At the r2SCAN level, Cu2PSe4 [I-42m, tetragonal] shows a Fermi-level DOS projected onto Cu 3d orbitals (per eV per Cu atom) of 1.04, a Fermi-level DOS projected onto P 3p orbitals (per eV per P atom) of 0.047 and a Fermi-level DOS projected onto Se 4p orbitals (per eV per Se atom) of 1.10. According to r2SCAN, Ba2Rh5Sb4 [Fmmm, orthorhombic] has a Fermi-level DOS projected onto Ba 5d orbitals (per eV per Ba atom) of 0.39, a Fermi-level DOS projected onto Rh 4d orbitals (per eV per Rh atom) of 0.62, a Fermi-level DOS projected onto Sb 5s orbitals (per eV per Sb atom) of 0.030 and a Fermi-level DOS projected onto Sb 5p orbitals (per eV per Sb atom) of 0.45. At the r2SCAN level, Sc2AgAl2 [C2/m, monoclinic] shows a Fermi-level DOS projected onto Sc 3d orbitals (per eV per Sc atom) of 1.04, a Fermi-level DOS projected onto Ag 4d orbitals (per eV per Ag atom) of 0.071 and a Fermi-level DOS projected onto Al 3p orbitals (per eV per Al atom) of 0.26. At the r2SCAN level, Sr4Cu2Zn3 [C2/m, monoclinic] shows a Fermi-level DOS projected onto Sr 4d orbitals (per eV per Sr atom) of 0.74, a Fermi-level DOS projected onto Cu 3d orbitals (per eV per Cu atom) of 0.068 and a Fermi-level DOS projected onto Zn 3d orbitals (per eV per Zn atom) of 0.006. At the r2SCAN level, Sc6CoAl2 [P-62m] shows a Fermi-level DOS projected onto Sc 3d orbitals (per eV per Sc atom) of 0.61, a Fermi-level DOS projected onto Co 3d orbitals (per eV per Co atom) of 0.18 and a Fermi-level DOS projected onto Al 3p orbitals (per eV per Al atom) of 0.25. At the r2SCAN level, FeRhIr6 [P4/mmm] shows a Fermi-level DOS projected onto Fe 3d orbitals (per eV per Fe atom) of 0.52, a Fermi-level DOS projected onto Rh 4d orbitals (per eV per Rh atom) of 0.98 and a Fermi-level DOS projected onto Ir 5d orbitals (per eV per Ir atom) of 0.79. At the r2SCAN level, HfNiCu4 [F-43m] shows a Fermi-level DOS projected onto Hf 5d orbitals (per eV per Hf atom) of 0.52, a Fermi-level DOS projected onto Ni 3d orbitals (per eV per Ni atom) of 0.27 and a Fermi-level DOS projected onto Cu 3d orbitals (per eV per Cu atom) of 0.13. According to r2SCAN, V4MoMn [P4/mmm, tetragonal] has a Fermi-level DOS projected onto V 3d orbitals (per eV per V atom) of 0.87, a Fermi-level DOS projected onto Mo 4d orbitals (per eV per Mo atom) of 0.58 and a Fermi-level DOS projected onto Mn 3d orbitals (per eV per Mn atom) of 0.52. At the r²SCAN+rVV10 level, Ba6AuI3Br2 [C2/m] shows a Fermi-level DOS projected onto Ba 5d orbitals (per eV per Ba atom) of 0.93, a Fermi-level DOS projected onto Au 5d orbitals (per eV per Au atom) of 0.056, a Fermi-level DOS projected onto I 5p orbitals (per eV per I atom) of 0.043 and a Fermi-level DOS projected onto Br 4p orbitals (per eV per Br atom) of 0.044. At the r2SCAN level, CeMg12 [I4/mmm, tetragonal] shows a Fermi-level DOS projected onto Ce 5d orbitals (per eV per Ce atom) of 1.11 and a Fermi-level DOS projected onto Ce 4f orbitals (per eV per Ce atom) of 0.52. At the r²SCAN+rVV10 level, Ca3RhBi2 [Pnma, orthorhombic] shows a Fermi-level DOS projected onto Ca 3d orbitals (per eV per Ca atom) of 0.13, a Fermi-level DOS projected onto Rh 4d orbitals (per eV per Rh atom) of 0.73, a Fermi-level DOS projected onto Bi 6s orbitals (per eV per Bi atom) of 0.008 and a Fermi-level DOS projected onto Bi 6p orbitals (per eV per Bi atom) of 0.35. At the r2SCAN level, CaTi2Pt2 [I4/mmm, tetragonal] shows a Fermi-level DOS projected onto Ca 3d orbitals (per eV per Ca atom) of 0.39, a Fermi-level DOS projected onto Ti 3d orbitals (per eV per Ti atom) of 0.71 and a Fermi-level DOS projected onto Pt 5d orbitals (per eV per Pt atom) of 0.090. According to r2SCAN, Ni3TiTe4 [P-43m, cubic] has a Fermi-level DOS projected onto Ni 3d orbitals (per eV per Ni atom) of 1.02, a Fermi-level DOS projected onto Ti 3d orbitals (per eV per Ti atom) of 0.70, a Fermi-level DOS projected onto Te 5s orbitals (per eV per Te atom) of 0.010 and a Fermi-level DOS projected onto Te 5p orbitals (per eV per Te atom) of 0.56. At the r2SCAN level, BaSc2Ni9 [R-3m, rhombohedral] shows a Fermi-level DOS projected onto Ba 5d orbitals (per eV per Ba atom) of 0.42, a Fermi-level DOS projected onto Sc 3d orbitals (per eV per Sc atom) of 0.41 and a Fermi-level DOS projected onto Ni 3d orbitals (per eV per Ni atom) of 0.81. At the r2SCAN level, SrCa2Rh6P6 [Immm, orthorhombic] shows a Fermi-level DOS projected onto Sr 4d orbitals (per eV per Sr atom) of 0.32, a Fermi-level DOS projected onto Ca 3d orbitals (per eV per Ca atom) of 0.32, a Fermi-level DOS projected onto Rh 4d orbitals (per eV per Rh atom) of 0.75 and a Fermi-level DOS projected onto P 3p orbitals (per eV per P atom) of 0.37. At the r²SCAN+U level, Fe5V14O32 [P1, triclinic] shows a Fermi-level DOS projected onto Fe 3d orbitals (per eV per Fe atom) of 0.15, a Fermi-level DOS projected onto V 3d orbitals (per eV per V atom) of 0.32 and a Fermi-level DOS projected onto O 2p orbitals (per eV per O atom) of 0.036.